Computed values

gaseous Cr(OH)2⁻, sextet, anion of: dihydroxochromium
functional: ωB97X-D3(BJ)
zero-point energy: 0.624 eV
highest harmonic wavenumber: 3895 cm-1

non-polar orthorhombic HfO<sub>2</sub> (space group Pbcn), on a (101) polar-phase template at +2% epitaxial strain, each phase in its own minimum-energy orientation
functional: LDA
remark: not checked against measurements
shortest edge of the pseudocubic cell: 4.931 Å
middle edge of the pseudocubic cell: 5.077 Å
longest edge of the pseudocubic cell: 5.542 Å

amorphous In-Ga-Zn oxide (In:Ga:Zn = 1:3:2), Ga atom (bonded to 5 O; to 4 O without the defect; 3.53 Å from the defect) at interstitial H (charge -1; as H on metal; nearest metals In at 1.8 Å, Zn at 2.2 Å, Zn at 2.9 Å, Zn at 2.9 Å and Ga at 3.1 Å)
functional: r²SCAN
remark: such values missed their lab check; a learned potential made the glass; usually not the lowest form at this charge; includes a lasting rearrangement of the glass; the sign means little, as η is near 1
quadrupole coupling C_Q of ⁷¹Ga: -20.1 MHz
field-gradient asymmetry η: 0.95

Ru(0001) at a terrace loading of 4.0 Cl/nm², etch step *RuO2 + *Cl → RuO2Cl(g) (the Ru is an adatom, and takes Cl from the terrace), simulation cell with a 1.01 nm² cross-section parallel to the surface
functional: rev-vdW-DF2//r2SCAN+rVV10
remark: not checked against measurements; a higher saddle may lie on the way
activation barrier: 0.64 eV
reverse barrier (from the adsorbed products): 0.07 eV

vapor-phase elimination of atomic O from TaO<sub>2</sub> to give TaO
functional: PBE0-D3(BJ)//ωB97X-D3(BJ)
remark: not checked against measurements
bond dissociation energy at 0 K: 6.80 eV

zinc telluride (space group F-43m), sodium replacing zinc at the intrinsic stacking fault on the (111) plane, charge state -1
functional: HSE06 on r2SCAN geometries
remark: not checked against measurements
segregation energy (on the site nearest the fault plane, negative if bound, from the side of the polar fault on which the guest's energy is lower): -0.040 eV

the gas-phase reaction ZnCl(hmds) → ZnCl + hmds, hmds: bis(trimethylsilyl)amido
functional: CCSD(T)//PBE0-D3(BJ)
remark: not checked against measurements
bond dissociation enthalpy at 298 K: 411.5 kJ/mol

InGaZnO<sub>4</sub> in the amorphous state, O atom (of a hydroxyl; neighbours Zn at 1.94 Å (which has 4 O), In at 2.14 Å (6 O), Zn at 2.14 Å (5 O); H at 0.986 Å; 0.99 Å from the defect) at interstitial H (charge +1; as a hydroxyl; nearest metals In at 2.4 Å, Zn at 2.5 Å, Zn at 2.6 Å, In at 2.6 Å and Ga at 2.7 Å), broadened by 1 eV, energy scale aligned to the experimental peak of ZnO
functional: r2SCAN with a full core hole
remark: such values missed their lab check; a learned potential made the glass
onset of the O K-edge absorption (where the cross-section reaches 0.25 Mb): 534.05 eV
centroid of the O K-edge absorption (over 528 to 548 eV): 539.53 eV
peak energy of the O K-edge absorption (1st of 2 peaks): 536.0 eV
peak energy of the O K-edge absorption (2nd of 2 peaks): 538.3 eV

the gas-phase reaction TiEt(NMe2)3 → TiH(NMe2)3 + C2H4
functional: PBE0-D3(BJ)
magnitude of the transition state's imaginary frequency: 177 cm-1
C-H distance in the transition state (breaking bond): 1.898 Å
Ti-C distance in the transition state (breaking bond): 2.558 Å
Ti-H distance in the transition state (forming bond): 1.741 Å

gas-phase reaction ZnH(OiPr) → Zn(OiPr) + H
functional: ωB97M-V//PBE0-D3(BJ)
bond dissociation enthalpy at 298 K: 342.6 kJ/mol
Gibbs energy of reaction at 298 K and 1 bar: 309 kJ/mol
Gibbs energy of reaction at 500 K and 1 bar: 285 kJ/mol
Gibbs energy of reaction at 700 K and 1 bar: 261 kJ/mol

Ta(110) (clean surface), ordered monolayer of the carboxylic acid C5H10O2 (R-COOH → RCOO* + ½ H2, R = butyl)
functional: r2SCAN+rVV10 on rev-vdW-DF2 geometries
remark: not checked against measurements; a small difference, which magnifies errors; at one density or more, a carboxylate has bent over, and binds through its carbon too
reaction energy per added molecule (on going from 3.72 to 4.35 per nm², negative if favourable): -7.4 eV
reaction energy per added molecule (on going from 4.35 to 5.21 per nm², negative if favourable): -0.3 eV

clean Cu<sub>2</sub>O(111), ordered monolayer of the sulfonic acid C8H18O3S (R-SO3H → RSO3* + H*, R = octyl, H* on a surface anion), molecules packed at 3.23 per nm², 1 to a cell
functional: rev-vdW-DF2
remark: this kind of calculation missed its lab check; a non-stoichiometric surface may be more stable; includes a rearrangement of the surface
monolayer thickness (from the uncoated surface's top atom to the molecules', not counting H): 8.6 Å